Calculated properties

At the LDA level, a neutral Zr interstitial in ZrP [R3m] (28-atom cell) shows an electronic density of states near the Fermi level (within about 0.4 eV) of 0.375 states/eV per atom.

According to r2SCAN+SOC, the (010) surface of Y3Si [No. 62] (4.5 Å thick film) has an electronic density of states near the Fermi level (within about 0.2 eV) of 1.411 states/eV per atom.

At the rMS-RPBEl level, rhombohedral BiFeO3 shows a maximum local spin moment of 3.895 Bohr magnetons. When it is measured, the ordered moment is 3.8 μB (for Fe, approximate).

According to r²SCAN, LaLuO3 [Pnma] has a median ħω of optical transitions of 9.014 eV.

According to r2SCAN+rVV10, a neutral Sr vacancy (site 2 of 2) in BaSr3S4 [P4/mmm] (32-atom cell) (remark: doubtful: the moment doesn't fit the electron count, so bands are partly filled on this k-mesh) has a cell spin magnetic moment of 1.779 Bohr magnetons and a maximum local spin moment of 0.257 Bohr magnetons.

At the r²SCAN level, the (100) surface of MgPb2S3 [No. 71] (7.9 Å thick film) shows a specific surface energy of 0.49 J/m².

At the SevenNet-0 (machine-learned potential) level, Ni2Pd3AuZn6 [No. 107] (remark: doubtful: it relaxed to a cell whose proportions differ from the given one's by over 8%) shows a G_H of 19.43 GPa, a VRH-averaged elastic modulus E of 55.56 GPa, a highest phonon frequency at q = 0 for the cell used in the calculation of 205.5 1/cm, an E_mix (ref. NiAu2Zn3 and NiPd2Zn3, both P4/mmm) of -4.515 meV atom⁻¹, an isotropic Poisson ratio (VRH) of 0.429 and a longitudinal wave velocity of the polycrystalline aggregate of 3.939 km s⁻¹.

According to PET-OMAD-S (machine-learned potential), CuPt7Au [No. 44] has a cell volume per atom of 14.8 Å^3/atom.

At the r²SCAN level, a P_Se center (site 1 of 2) in Zr6C2NSe3 [No. 12] (sublattice concentration 1/9) shows a unit cell dimension a of 6.053 Å, a cell parameter along the b axis of 10.46 Å, a unit-cell parameter c of 6.537 Å, an avg. dopant–NN distance (6 neighbors) of 2.724 Å and an atomic volume change ΔΩ/Ω_0 of -0.658 %.

At the OFR2 level, a neutral Sb_Pd center (site 2 of 2) in Pd6InSb [No. 187] (supercell of 24 atoms) shows an electronic density of states near the Fermi level (within about 0.4 eV) of 0.467 states/eV per atom.

According to GGA-PBEsol, La5CoAu2 [No. 55] has a Debye temperature from elastic constants of 136.1 K.

According to r2SCAN+D3(BJ), a 2D slab of ordered GaSe0.5S0.5 [No. 160] (2L) has an energy of cleavage of 0.27 J/m².

According to optB86b-vdW, the (101) surface of TaAl [No. 141] (10.7 Å thick film) (remark: doubtful: it includes the strain energy of another functional's geometry) has a specific surface energy of 2.25 J/m².

At the r2SCAN+D4 level, a 2D slab of GaAlSe3 [No. 36] (thickness 1 layer) shows a valence band maximum below the vacuum level of 6.44 eV.

According to PET-MAD-S 1.6 (machine-learned potential), Na5AuBrCl3 [No. 8] has a compression modulus of 25 GPa.

According to GGA-PBEsol, the (11-20) surface of AlSnO3 [No. 162] (5.0 Å thick film) has a specific surface energy of 0.94 J/m².